According to HSE06, a H interstitial defect complexed with Zn on the Ga site (H$_\text{i}$–Zn$_\text{Ga}$) in GaAs (most stable configuration of each charge state) (remark: it may have changed its form) has a formation energy relative to the unstrained crystal at -2% biaxial strain in the (001) plane, most stable orientation, defect charge 0 of 89 meV.

According to DD-r2SCAN + one-dimensional multiphonon theory with HSE06 coupling, Cr on the Ti site (CrTi) in rutile TiO$_2$ (P4$_2$/mnm) (net spin moment: 2 μB for charge 0, 3 μB for charge -1) (remark: depends on the cell's size; depends on where the coupling is taken; such values missed their lab check badly, and real capture can be far faster) has a σ$_n$ (direct multiphonon, 300 K, q = 0) of 5.2e-20 cm².

At the r2SCAN ΔSCF on r2SCAN+rVV10 geometries level, an O atom (bonded to C) of intact adsorbed CO2 on pristine Si$_{0.5}$Ge$_{0.5}$(100) with buckled dimers in a p(2×2) arrangement (surface concentration Γ = 0.82 nm⁻²) (remark: not checked against measurements; one random arrangement of the alloy; less sure, as electrons probably drifted into a level that the hole pulls down) shows an E$_B$(O 1s) − E$_B$(O 1s, O bonded to C in CO$_2$ gas) of -5.37 eV and a final-state relaxation contribution to the O 1s chemical shift from oxygen bonded to carbon in the free CO$_2$ molecule of -3.42 eV.

According to G0W0@ωB97X-D3(BJ)//ωB97X-D3(BJ), gaseous AlFI (name: fluoroiodoaluminium) (remark: not checked against measurements) has a vertical ionization energy from occupied level 1 (counted from the HOMO, degenerate levels as one) of 8.9 eV, a vertical ionization energy from occupied level 2 (counted from the HOMO, degenerate levels as one) of 10.4 eV, a vertical ionization energy from occupied level 3 (counted from the HOMO, degenerate levels as one) of 12.2 eV, a vertical ionization energy from occupied level 4 (counted from the HOMO, degenerate levels as one) of 12.9 eV, a vertical ionization energy from occupied level 5 (counted from the HOMO, degenerate levels as one) of 15.2 eV and a vertical ionization energy from occupied level 6 (counted from the HOMO, degenerate levels as one) of 16.7 eV.

According to PBEsol on r2SCAN geometries, substitutional tin on an zirconium site in a-Ru$_{50}$Zr$_{50}$ (site-averaged) (remark: not checked against measurements; a learned potential made the glass; only 1 site gave a value) has a substitution energy relative to bulk Sn and bulk Zr of 0.55 eV.

According to r2SCAN+rVV10, V_O near the interface of m-HfO$_2$ (001) over amorphous SiO$_2$ (0.5 Å into the monoclinic HfO2 from interface 2, total charge 0, reaction: the O vacancy + H2 → 2 H on its cations) (remark: one path at one site in one model; the start is hardly a minimum; not checked against measurements) has an energy barrier from the initial state to the transition state of 0.02 eV and a reaction energy of -2.49 eV.

At the HSE06 on r2SCAN geometries level, W on Ge's site at the 90° Shockley partial in Ge (Fd-3m) (Burgers vector 1/6⟨112⟩, line along ⟨110⟩, glide plane (111), core structure: glide set, with the double-period reconstruction, one defect per 16.1 Å of line) (remark: not checked against measurements; an electronic state is unsure) shows a most stable charge state at the dislocation core with the Fermi level at mid-gap of -1 e, a stable q (bulk site, E$_F$ − E$_V$ = E$_g$/2) of 0.00 e, a charge transition level ε(0/-1) at the dislocation core, relative to the bulk VBM of 0.13 eV, a charge transition level ε(-1/-2) at the dislocation core, relative to the bulk VBM of 0.44 eV and a (0/-1) transition level above the bulk valence band maximum for the defect in bulk material of 0.74 eV.

At the rev-vdW-DF2 level, a bilayer of GaSe-type GaInS2 (S-Ga-In-S from the bottom) midway between AbbA BccB and AbbA CaaC stacking (stacking listed bottom to top, anions in uppercase) (remark: not checked against measurements) shows a ΔE vs. AbbA BccB stacking of 17.82 meV per unit cell, a vdW gap d$_{vdW}$ (atomic plane to atomic plane) of 3.150 Å and an electrostatic potential step Δφ across the slab (vacuum above minus below) of -631.0 mV.

According to RPBE + harmonic transition-state theory on rescaled r2SCAN geometries and vibrations, O migration by the interstitial mechanism in WC (P-6m2) (in the slowest direction, nearly isotropic) (remark: not checked against measurements; a lower path may have been missed; most of the impurity would be trapped at vacancies, so a measured diffusivity would be lower) has a log10 diffusivity (m²/s, T = 100 °C) of -42.6, a log10 diffusivity (m²/s, T = 400 °C) of -26.1, a log10 diffusivity (m²/s, T = 800 °C) of -18.4, an activation energy for diffusion from the Arrhenius slope at 400 °C of 2.75 eV and a base-10 logarithm of the Arrhenius prefactor for diffusion in m²/s at 400 °C of -5.5.

According to r2SCAN with half a core hole, an O atom (neighbours Zn at 2.01 Å (which has 4 O), Zn at 2.04 Å (5 O), In at 2.12 Å (5 O), In at 2.15 Å (5 O); 2.12 Å from the defect) at an O vacancy (charge +2; the missing O was bonded to 1 In, 1 Ga and 2 Zn; nearest metals Zn at 1.8 Å, In at 2.1 Å, Zn at 2.5 Å, Ga at 2.7 Å and Zn at 3.1 Å) in amorphous InGaZnO_x (In/Ga/Zn molar ratio 2/1/3) (spectrum broadened by 1 eV, photon energies calibrated using the experimental ZnO peak) (remark: such values missed their lab check; a learned potential made the glass; includes a lasting rearrangement of the glass) has an O K-edge XANES peak energy (peak 5 of 5) of 545.4 eV.

At the r2SCAN with a full core hole level, an O atom (neighbours Zn at 1.94 Å (which has 4 O), Zn at 2.00 Å (3 O), Zn at 2.00 Å (4 O), Zn at 2.13 Å (4 O); 2.59 Å from the defect) at an O vacancy (charge 0; the missing O was bonded to 4 Zn; nearest metals Zn at 1.6 Å, Zn at 1.8 Å, Zn at 1.9 Å, Zn at 2.1 Å and Zn at 3.5 Å) in amorphous indium zinc oxide with an atomic In:Zn ratio of 1:3 (spectrum broadened by 1 eV, photon energies calibrated using the experimental ZnO peak) (remark: not checked against measurements; a learned potential made the glass) shows an oxygen K-edge photoabsorption cross section at peak 1 of 2 of 1.02 Mb and an O K-edge XAS peak cross-section (peak 2 of 2) of 0.53 Mb.

According to r2SCAN+rVV10 on r2SCAN geometries, the recoil ejection of F from the surface of fluorinated monoclinic HfO$_2$($\bar{1}$11) surface with 18.3 F atoms per nm² (1.31 nm² cell at 0 K, topmost F with 1 F-Hf bond to the surface, kick at 50° from the outward normal and a random open azimuth) (remark: not checked against measurements) has an energy to remove a neutral F atom to infinity without relaxation of 7.22 eV.

According to LAK on r2SCAN geometries, an O atom (bonded to 2 In and 1 Ga; 3.75 Å from the defect) at interstitial H (charge +1; as a hydroxyl; nearest metals In at 2.7 Å, In at 2.7 Å, In at 2.8 Å, Ga at 3.0 Å and Ga at 3.4 Å) in amorphous indium gallium oxide with an atomic In:Ga ratio of 1:1 (remark: such values missed their lab check; a learned potential made the glass) has a ¹⁷O quadrupole coupling C_Q (eQV_zz/h) of 6.05 MHz.

According to r2SCAN on HSE06 geometries, Si on the B site complexed with C on the N site (SiB–CN) in c-BN (charge +1, spin 1/2, about C3v symmetry, nucleus: B with 3 N at 1.56 to 1.58 Å and 1 C at 1.57 Å, 1.57 Å from the atom with the most spin, mean of 3 alike) (remark: probably depends on the cell's size) has an e²qQ/h for ¹¹B of -1.13 MHz and a Voronoi spin population of the atom of 0.005 electrons.

At the HSE06 level, a Si vacancy with added H near the interface of SiO2 on Si0.75Ge0.25(001) strained to Si (0.9 Å into the Si0.75Ge0.25 from interface 1) (remark: one site in one model; the passivant doesn't stay bonded at the defect; the defect moves or rebonds away from this site) shows a total spin magnetization in charge state -1 of 0.00 μ_B, a shortest bond length of the H atom, to Si, charge state -1 of 1.477 Å and an IAO charge of the H atom, charge state -1 of -0.08 e.

At the r²SCAN level, the recoil ejection of AlF from the surface of rearranged form of amorphous Al2O3 with F, then modified (O replaced by 2 F: 5.4 per nm²) (AlF (bridging ligands included) kicked normal to and out of the surface, 1 Al-O, 3 Al-F and 1 F-Al bonds to the surface, Al lying 2.14 Å below the top atom, 1.11 nm² lateral cell, 0 K) (remark: a learned potential made the glass) shows an Al–O bond length to the surface before the recoil of 1.77 Å, a mean length of its Al-F bonds to the surface before the kick of 1.82 Å, a F–Al bond length to the surface before the recoil of 1.99 Å, a length of the group's internal Al-F bond before the kick of 1.74 Å, a Q$_{Bader}$(group) before recoil of 1.66 e and a Bader charge on the kicked Al atom before the kick of 2.53 e.